According to r2SCAN+rVV10, gallium-doped ZrO₂, antipolar orthorhombic phase (Pbca), 6.25% of cation sites doped, 1.56% of oxygen sites vacant as compensation (on a (111) polar-phase template at -1% epitaxial strain, in its own energetically favored orientation, one Zr₃₀Ga₂O₆₃ quasirandom configuration) (remark: not checked against measurements) has a shortest cell edge in the pseudocubic setting of 5.006 Å, a pseudocubic lattice parameter b_pc, with a_pc ≤ b_pc ≤ c_pc of 5.064 Å and a largest of the three pseudocubic cell lengths of 5.224 Å.
At the r2SCAN with half a core hole level, an O atom (neighbours Ga at 1.85 Å (which has 5 O), Ga at 1.93 Å (5 O), In at 2.11 Å (5 O)) in a-InGaZnO (In:Ga:Zn = 1:4:1) (defect-free quenched configuration #7, spectral broadening 1 eV, measured ZnO peak used as the energy calibration standard) (remark: such values missed their lab check; a learned potential made the glass) shows an O K-edge onset energy (σ = 0.25 Mb) of 531.99 eV, an O K-edge XAS centroid (528–548 eV) of 538.96 eV, a X-ray absorption peak energy E_p (O K edge, 1st of 3 peaks) of 535.2 eV, an energy of the 2nd of 3 peaks in the O K-edge XANES of 536.7 eV and an energy position of peak 3 of 3 in the O K-edge absorption spectrum of 543.5 eV.
According to HSE, oxygen vacancy in amorphous In–Ti–O (In:Ti = 5:1) (O site coordinated to 4 In, mean of 3 sites) (remark: a learned potential made the glass; not checked against measurements; the RPA puts such levels lower in energy; single trapped electrons weren't searched, and may be lower in hybrids; leaves out sites that trap nothing; some of its traps are shallow in r2SCAN, and may ionise in a larger cell) has a +2/0 charge transition level below the conduction-band edge, without any site change between charge states of -0.14 eV.
At the GGA-PBEsol level, interstitial O next to a vacancy of Nb in Nb (Im-3m) (remark: not checked against measurements) shows a formation energy above that of the most favorable O site of 2.04 eV.
At the HSE06 on r2SCAN geometries level, vacancy-type Frank partial with interstitial Ni at its core, in Si (#227) (Burgers vector 1/3⟨111⟩, line along ⟨110⟩, fault plane (111), core structure: 5/7 ring, with every atom fourfold, one defect per 15.4 Å of line) (remark: not checked against measurements) shows a stable q (core site, E_F − E_V = E_g/2) of 0.00 e and a thermodynamically stable defect charge state in bulk, midgap Fermi level of 0.00 e.
At the transition-state theory on r2SCAN+rVV10 level, the reaction O-AlMeCl* + H2O2 → O-AlCl(OMe)* + H2O (oxidant's insertion; following O-H* + AlMe2Cl → O-AlMeCl* + CH4; the grafted Al is bonded to one O and two OH of the surface) on hydroxylated α-Al₂O₃(0001) (15.3 bridging OH nm⁻²) (cell area 1.37 nm²) (remark: not checked against measurements; a structure isn't fully relaxed) shows a log10 surface reaction rate constant (s⁻¹, from the adsorbed state, 300 °C) of 8.4 and a log10 surface reaction rate constant (s⁻¹, from the adsorbed state, 400 °C) of 9.1.
At the HISS level, S on the O site complexed with a missing Ga atom in monoclinic Ga₂O₃ (occupying the Ga(4 O, mean 1.84 Å) and O(4 Ga, mean 2.01 Å) sites, net magnetization 1 μB in charge state +2 and 0 μB in charge state +1, metastable configuration in charge states +2 and +1) (remark: it has rearranged away from the named sites; one charge is never the lowest (negative U); the same atoms are lower as another defect; such values missed their lab check) shows a vertical luminescence energy for conduction-band electron capture, initial defect charge +2 of 1.62 eV and a vertical photoionisation energy for electron release from charge state +1 of 4.45 eV.
At the PBEsol on HSE06 geometries level, Hf on the Y site complexed with H at an interstitial site in cubic Y₂O₃ (#206) (charge +1, spin 1/2, on the Y site with 6 O at a mean 2.28 Å, about C1 symmetry, nucleus: Hf with 6 O at 2.11 to 2.12 Å, part of the defect, 4.42 Å from the atom with the most spin) (remark: this charge is never the stable one) shows a net unpaired spin inside the atomic Voronoi polyhedron of 0.002 electrons.
At the HSE06 on r2SCAN geometries level, a Zn atom (with a share of the trapped electrons; neighbours O at 1.95, 2.04 and 2.06 Å; nearest metal Zn at 2.46 Å; 1.81 Å from the defect) at an O vacancy (charge 0; the missing O was bonded to 4 Zn; nearest metals Zn at 1.7 Å, Zn at 1.7 Å, Zn at 1.8 Å, Zn at 2.4 Å and Zn at 3.2 Å) in amorphous In-Zn-O with In:Zn = 1:5 (remark: such values missed their lab check; a learned potential made the glass) shows a C_Q(⁶⁷Zn) of 17.1 MHz and an asymmetry parameter η of the electric field gradient tensor of 0.78.
At the HSE06 on r2SCAN geometries level, an O atom (bonded to 1 In, 1 Ga and 3 Zn; 3.12 Å from the defect) at interstitial H (charge +1; as a hydroxyl; nearest metals Zn at 2.5 Å, Zn at 2.5 Å, Zn at 2.6 Å, In at 2.7 Å and In at 3.2 Å) in a-InGaZnO (In:Ga:Zn = 2:1:3) (remark: such values missed their lab check; a learned potential made the glass; includes a lasting rearrangement of the glass) shows a ¹⁷O NMR quadrupolar coupling parameter C_Q of 0.70 MHz.
According to HSE, La on the Hf site complexed with Ta on the Hf site in ferroelectric orthorhombic HfO₂ (charge -1, spin 1/2, about C1 symmetry, nucleus: O with 1 Ta at 1.94 Å, 1 Hf at 2.05 Å and 1 La at 2.41 Å, 1.94 Å from the atom with the most spin) (remark: the electron may be partly the host's own) has a principal component of A(¹⁷O) with the smallest absolute value of -3.56 MHz, an oxygen-17 hyperfine interaction tensor eigenvalue with the middle absolute value of 5.23 MHz, a principal component of A(¹⁷O) with the largest absolute value of 7.25 MHz and a core-polarization contribution to the ¹⁷O isotropic hyperfine coupling constant of 0.54 MHz.
According to r2SCAN+rVV10, the ligand transfer F* + Sn(acac)2 → acac* + SnF(acac), which hands acac to a top Sn atom (originally bonded to 6 F) on SnF₄(001) facet (1.65 nm² supercell) (remark: this method missed its lab check on barriers; a higher saddle may lie on the way; the saddle covers only a later part of the step) has an activation energy from the initial state of 0.17 eV, a transition state energy with respect to the separated reactants of -1.59 eV and an overall energy barrier, desorption included (largest energy rise from any state to any later state) of 0.93 eV.
At the r²SCAN level, an O atom (bonded to 1 In and 2 Ga; to 2 In and 2 Ga without the defect; 2.54 Å from the defect) at an O vacancy holding two H (charge 0; as two H on metals; the missing O was bonded to 3 In and 1 Ga; nearest metals In at 1.9 Å, In at 2.1 Å, Ga at 2.4 Å, In at 2.5 Å and In at 3.9 Å) in amorphous In-Ga oxide (In:Ga = 1:1) (remark: such values missed their lab check; a learned potential made the glass) shows a ¹⁷O NMR quadrupolar coupling parameter C_Q of -4.06 MHz and an asymmetry parameter η of the electric field gradient tensor of 0.73.
At the HSE level, interstitial H near the Si₃N₄/GaN(1-100) interface (0.8 Å inside a-Si₃N₄ from interface 2, coordinated by 1 N (q = +1) or by 1 Ga and 1 Si (q = -1)) (remark: one site in one model) shows a total spin magnetization in charge state +1 of 0.00 Bohr magnetons, a shortest bond distance from the H atom, to a neighbouring N, charge state +1 of 1.044 Å and a Q(H) from IAO analysis, charge state +1 of 0.30 e.
At the HSE06-D3(BJ)//r2SCAN+rVV10 level, the reaction Ga* + 3 F* + PEt3(g) → Ga vacancy + GaF3(PEt3)(g) at a top Ga atom (originally bonded to 5 F) on fivefold site on the (01-12) surface of GaF₃ (2.01 nm² supercell) (remark: not checked against measurements) shows an overall ΔE per removed atom of 2.30 eV.
At the r2SCAN+rVV10 level, the band of the Al-O stretch of OH bonded to Al and In (2 modes per cell) at the reacting site before the step O-H* + O-AlMe2* → (O)2AlMe* + CH4 (earlier: AlMe3 monomer binds at O-H and loses Me as CH4) on amorphous InGaZnO4 with 6.9 OH per nm² (1.2 nm² cell) (remark: not checked against measurements; one small patch, and a learned potential made the glass; noisy force constants) shows an absolute IR intensity A per cell (E-field perpendicular to the surface) of 13 km/mol.
At the r²SCAN level, an O vacancy with added H near the interface of monoclinic HfO2(001) on amorphous SiO2 (0.7 Å into the monoclinic HfO2 from interface 1) (remark: one site in one model; a metastable level in HSE06; the passivant doesn't stay bonded at the defect; a nearby site is lower; a lower state of another sort isn't counted; includes a wider rearrangement of the stack; its depth differs with its charge; the same calculation in HSE06 missed its lab check) shows a (+3/+2) charge transition level above the VBM of monoclinic HfO₂ of 4.37 eV.
At the r²SCAN level, an SnS-type monolayer of PbSnS₂ (Sn and S above, Pb and S below) (undistorted form, lattice and atoms fully relaxed) (remark: not checked against measurements) shows an energy relative to the polar phase of 34.00 meV per 4-atom cell.
At the ωB97M-V/SMD//B3LYP-D4 level, the fourth transition state in the aqueous cleavage of the Ge-O bond of Ge(OH)F2-OSiH3 (a cluster model of SiGe's oxide) by HCl (3 further explicit waters, etchant at 1 mol/L, its parts already together, associative path; at this point: Ge-O breaks) shows a Wiberg bond index of the Ge–O bond to the leaving group of 0.11, an IAO charge on the central Ge atom of 1.65 e and an IAO charge on the leaving O of -0.85 e.
According to r2SCAN+rVV10, a rearranged form of bare β-Si3N4(0001), after replacing 4.0 N per nm² by 3 Br each (1.50 nm² cell) (remark: a rebuilt layer, which a real surface needn't reach) has a change in the vacuum level from the unmodified surface, with potentials aligned deep in the slab of 0.22 eV.
According to PBEsol on HSE06 geometries, B on Ga's site next to Mn on Ga's site in wurtzite GaN (P63mc) (charge 0, spin 2, about C1 symmetry, nucleus: Mn with 4 N at 1.98 to 2.00 Å, part of the defect and with the most spin) (remark: not checked against measurements) has a ⁵⁵Mn quadrupole coupling constant C_Q of -16.4 MHz.
According to r2SCAN with semicore states, an O atom (bonded to 4 In at 2.11 to 2.54 Å) in a-InGaZnO (In:Ga:Zn = 4:1:1) (no defects, quench #5) (remark: such values missed their lab check; a learned potential made the glass) has a ¹⁷O NMR quadrupolar coupling parameter C_Q of 3.34 MHz.
According to HSE, Au on the Ga site in gallium arsenide GaAs (charge 0, spin 1, about C3v symmetry, nucleus: Ga with 4 As at 2.43 to 2.46 Å, 3.97 Å from the atom with the most spin, mean of 3 alike) (remark: the ground state is unsure; sensitive to the k-mesh) has a net unpaired spin inside the atomic Voronoi polyhedron of 0.012 electrons, a s contribution to the site's PAW-sphere spin magnetisation of 0.002 electrons, a N_p↑ − N_p↓ in the atom's PAW sphere of 0.010 electrons and a N_d↑ − N_d↓ in the atom's PAW sphere of 0.002 electrons.
At the DD-PBE0 on HSE06 geometries level, F on the O site complexed with S on the O site in α-quartz SiO₂ (#154) (charge 0, spin 1/2, about C1 symmetry, nucleus: O with 2 Si at 1.62 Å, 3.3 Å from the atom with the most spin) (remark: this charge is never the stable one) shows an isotropic hyperfine interaction with the oxygen-17 nucleus of -6.78 MHz, an anisotropic ¹⁷O hyperfine coupling constant b (A∥ = a + 2b) of -1.16 MHz, a ¹⁷O C_Q of -5.46 MHz and a net unpaired spin inside the atomic Voronoi polyhedron of 0.015 electrons.
According to HISS, interstitial H near the Al₂O₃/In₀.₅Ga₀.₅As(110) interface (0.2 Å into the amorphous Al2O3 from interface 2, the lower (110) face of In0.5Ga0.5As against Al2O3, bonded to 1 As at charge +1, bonded to 1 Al + 1 Ga at charge -1, Fermi level at the VBM of In0.5Ga0.5As, against H2 molecules) (remark: one site in one model; the H stays a proton, with its electrons on the stack's own atoms; not checked against measurements) has a defect formation energy E_f for q = 0 of 0.72 eV.
According to LAK on r2SCAN geometries, an O atom (bonded to 1 In and 2 Ga; 3.74 Å from the defect) at an O vacancy holding two H (charge 0; as two H on metals; the missing O was bonded to 3 Ga; nearest metals Ga at 1.9 Å, Ga at 2.0 Å, Ga at 2.1 Å, Ga at 3.7 Å and Ga at 3.9 Å) in amorphous In-Ga oxide (In:Ga = 1:5) (remark: such values missed their lab check; a learned potential made the glass) has a ¹⁷O NMR quadrupolar coupling parameter C_Q of 5.66 MHz.
According to GGA-PBEsol, adsorbed atomic I on the (0001) surface of Ru (P63/mmc) (unreconstructed, with the A step (close-packed, with a square microfacet), on the vicinal (01-19) surface with terraces 10.5 Å wide on average, between A and B steps in turn, one I per 8.1 Å of step, with I at the step, in an hcp hollow, bonded to 2 Ru of the step's edge and 1 Ru of the terrace) has a Δz above the unrelaxed step-edge atoms of 2.09 Å, a Δx from the unrelaxed step edge (+x towards the lower terrace) of -0.65 Å and a nearest I–Ru separation of 2.68 Å.
According to r²SCAN, the V_P-H complex near the interface of Al₂O₃ on In-terminated InP(001) (2.0 Å into InP from interface 1 (cation-terminated top (001) face of InP, in contact with Al₂O₃)) (remark: one site in one model; includes a wider rearrangement of the stack; the passivant doesn't stay bonded at the defect; its depth differs with its charge; not checked against measurements) has a binding energy of H referenced to interstitial H (9.1 Å into InP), Fermi energy at the VBM of InP, positive = bound of 0.59 eV.
At the HSE06 on r2SCAN geometries level, an O atom (bonded to 2 Ga and 1 Zn; 3.98 Å from the defect) at interstitial H (charge +1; as a hydroxyl; nearest metals Ga at 2.3 Å, Zn at 2.3 Å, Ga at 2.7 Å, Ga at 3.0 Å and Ga at 3.6 Å) in amorphous Ga-Zn-O with Ga:Zn = 5:1 (remark: such values missed their lab check; a learned potential made the glass) shows a ¹⁷O NMR quadrupolar coupling parameter C_Q of 5.82 MHz.
At the PBEsol on r2SCAN geometries level, the recoil ejection of AlH from the surface of (111) surface of aluminum, initially bare, with 10.9 hydrogen atoms added per square nanometer (outward-normal kick to the whole AlH group, 3 Al-Al and 3 Al-H bonds to the surface, Al 1.58 Å below the highest atom, 0.83 nm² cell, 0 K) (remark: the same calculation in r2SCAN missed its lab check on differences between elements' cohesive energies) shows a neutral AlH removal energy at frozen geometry of 4.52 eV.
At the r2SCAN+rVV10 level, the (110) surface of orthorhombic Hf₀.₅Zr₀.₅O₂ in space group Pbcn (No. 60) (Δμ_H2O = -1.5 eV relative to a free H2O molecule at 0 K, lowest-energy termination found) (remark: not checked against measurements) shows a θ_H2O of 5.1 H2O per nm².
At the r2SCAN+rVV10 on rescaled r2SCAN geometries level, I at a vacancy trap on the Al sublattice of Ir-Al compound IrAl (#221) (I neighboring 8 Ir and 6 Al, vacancy creation included, reference states: I2(g) for added I, elemental aluminum for removed Al) (remark: not checked against measurements; the real crystal is probably full of vacancies, unlike this ideal one) shows an E_sol (no ZPE) of 8.47 eV and a zero-point-corrected dissolution energy (zero-point term from r²SCAN) of 8.49 eV.